Simulation summary

formula & space group & system & functional & remark & result & lab value \\
\hline
rhombohedral ordered Cd$_{0.25}$Zn$_{0.75}$O & R3m, no. 160 & - & Hartree-Fock & - & incompressibility 134 GPa & - \\
rhombohedral Zr$_6$Nb & R$\bar{3}$, no. 148 & - & DFT-PBEsol & - & mean density of states in a window of roughly ±0.2 eV centred on E$_F$ 1.358 states/eV per atom; G$_{VRH}$ 13.77 GPa; Young's modulus (Voigt–Reuss–Hill average) 39.48 GPa; single-crystal elastic constant C11 132.3 GPa; single-crystal elastic constant C12 93.95 GPa; single-crystal elastic constant C13 73.50 GPa & - \\
trigonal RaPbSeO$_6$ & P312, no. 149 & - & DFT-r2SCAN & - & conduction-band effective mass 0.40 m_0 & - \\
cubic FeSi & Pm$\bar{3}$m, no. 221 & +2% (111) biaxial strain, out-of-plane dimension fixed & DFT-r2SCAN & doubtful & Fermi-surface average of v$_F$ 1.550 10⁵ m/s & - \\
tetragonal Fe$_2$CoPd$_2$Ni & P4mm, no. 99 & - & MACE-MPA-0 (machine-learned potential) & - & single-crystal elastic constant C44 109.5 GPa; Poisson's ratio (Hill) 0.304; polycrystalline longitudinal sound velocity 5.458 km s⁻¹; transverse wave speed c$_T$ in a polycrystalline solid 2.898 km s⁻¹; elastic Debye temperature θ$_D$ 409.4 K & - \\
Cs2RuClBr5 & I4mm & - & DFT-HSE06 & - & maximum spin magnetic moment on a single atom 1.556 μB & - \\
monoclinic K$_2$Li$_2$SnSe$_4$ & C2/m, no. 12 & - & SOGGA & - & V/N 24.0 Å³/atom & - \\
orthorhombic InVO$_4$ & Cmcm, no. 63 & - & DFT (LDA) & - & calculated band-gap energy 3.05 eV & - \\
Ta2WZn & P4/mmm & - & N12 & - & V/N 16.2 Å³/atom & - \\
CrFe4Ni & F-43m & - & DFT-r2SCAN & - & net spin moment 2.56 μB/atom & - \\
rhombohedral ThOsH$_6$ & R$\bar{3}$m, no. 166 & pressurized to 6 GPa & DFT-r2SCAN & - & calculated smallest direct gap 2.949 eV & - \\
Al6P5As & C222 & - & DD-r²SCANH & - & calculated smallest direct gap 2.426 eV & - \\
orthorhombic ZrGe & Cmcm, no. 63 & keeping the ZrSi lattice & DFT-r2SCAN & - & lowest zone-centre optic mode frequency (negative when imaginary) 113.0 1/cm & - \\
orthorhombic TiCuAl & Immm, no. 71 & keeping the TiAuAl lattice & DFT-r2SCAN & - & mean density of states in a window of roughly ±0.2 eV centred on E$_F$ 0.905 states/eV per atom; direction-averaged Drude plasma frequency 3.919 eV; (ρλ)_avg over directions 11.08 10⁻¹⁶ Ω m² & - \\
orthorhombic MnPt$_5$ & Cmmm, no. 65 & - & SOGGA & - & net spin moment 0.74 μB/atom & - \\
V2PdAuS4 & P-3m1 & - & DFT-PBEsol & - & mean density of states in a window of roughly ±0.2 eV centred on E$_F$ 0.377 states/eV per atom; G$_{VRH}$ 58.89 GPa; Young's modulus (Voigt–Reuss–Hill average) 153.2 GPa; single-crystal elastic constant C11 181.9 GPa; single-crystal elastic constant C12 56.03 GPa; single-crystal elastic constant C13 80.33 GPa & - \\
Zr2CSn & R-3m & - & DFT-PBEsol & - & lowest zone-centre optic mode frequency (negative when imaginary) 90.03 1/cm; e-ph resistivity at room temperature (I ∥ ab) 20.81 μΩ cm; c-axis resistivity due to electron-phonon scattering at room temperature 53.88 μΩ cm; electron-phonon coupling constant λ 0.526; electron mean free path λ (300 K) 5.525 nm & - \\
cubic Sc$_7$In & Fm$\bar{3}$m, no. 225 & - & AM05 & - & mean density of states in a window of roughly ±0.2 eV centred on E$_F$ 1.400 states/eV per atom & - \\
Ta$_2$AlC MAX phase & P6$_3$/mmc, no. 194 & +2.4% (10$\bar{1}$0) biaxial strain, out-of-plane dimension fixed & DFT-HSE06 & - & calculated band-gap energy 0.00 eV & unstrained Ta2AlC (211 MAX phase, P63/mmc): band gap 0 eV (a metal, no gap) \\
ScPd2Ga & P4/mmm & - & optB88-vdW & - & calculated band-gap energy 0.00 eV & - \\
tetragonal Tl$_2$HSCl & P4mm, no. 99 & - & DFT-HSE06 & - & conduction-band effective mass 0.35 m_0 & - \\
tetragonal ordered SrS$_{0.25}$Se$_{0.75}$ & P4/mmm, no. 123 & - & PET-OMat-S (machine-learned potential) & without LO-TO splitting & highest-frequency Γ mode without LO–TO splitting 215 1/cm & - \\
tetragonal Cu$_3$Al & I4/mmm, no. 139 & - & DFT-PBEsol & - & e-ph resistivity at room temperature (I ∥ ab) 4.280 μΩ cm; c-axis resistivity due to electron-phonon scattering at room temperature 4.841 μΩ cm; electron-phonon coupling constant λ 0.278; electron mean free path λ (300 K) 17.39 nm & - \\
tetragonal ordered Sn$_{0.125}$Ge$_{0.75}$Si$_{0.125}$ & I$\bar{4}$, no. 82 & biaxial ε$_∥$ = +3%, (001) plane & DFT-HSE06 & - & calculated band-gap energy 0.23 eV & - \\